Computed values

HSE06 on r²SCAN+rVV10 geometries gives an unsupported (112) nanosheet comprising 8 cationic layers of t-Hf0.5Zr0.5O2 (P42/nmc) (indexed on a 3.6 × 3.6 × 5.2 Å cell, Hf and Zr in alternate planes, with 3 × (O replaced by NH) on each face per 37 Å² cell) (remark: not checked against measurements) a surface energy (mean of both faces, relative to the crystal and free NH3 and H2O at 0 K) of 2.64 J/m2, an energy relative to the bulk monoclinic (P21/c) phase and free NH3 and H2O at 0 K of 880.4 meV per cation and an energy of the crystal that it was cut from relative to the bulk monoclinic (P21/c) phase of 124.8 meV per cation.
HSE06 on r²SCAN+rVV10 geometries gives an isolated slab with 8 metal-atom layers built from bulk ferroelectric Pca21 HfO2 in the (110) orientation (polar axis c, with 1 × (O replaced by NH) on each face per 36 Å² cell) (remark: not checked against measurements) a surface energy (mean of both faces, relative to the crystal and free NH3 and H2O at 0 K) of 2.13 J/m2, an energy relative to the bulk monoclinic (P21/c) phase and free NH3 and H2O at 0 K of 677.9 meV per cation, an energy of the crystal that it was cut from relative to the bulk monoclinic (P21/c) phase of 72.4 meV per cation and an energy change from the bare film (per O replaced by NH, taking up NH3 and giving off H2O, negative if favorable) of 1.052 eV.
LDA on r²SCAN+rVV10 geometries predicts that a free-standing (100) film of 2 cation layers cut from antipolar orthorhombic (Pbca) ZrO2 (indexed on a 10.1 × 5.3 × 5.1 Å cell, bare) (remark: not checked against measurements) has a surface energy (mean of both faces) of 1.79 J/m2, an energy relative to the bulk monoclinic (P21/c) phase of 1518.7 meV per cation, an energy of the crystal that it was cut from relative to the bulk monoclinic (P21/c) phase of 26.4 meV per cation and a magnitude of the difference between its faces' vacuum levels of 0.00 eV.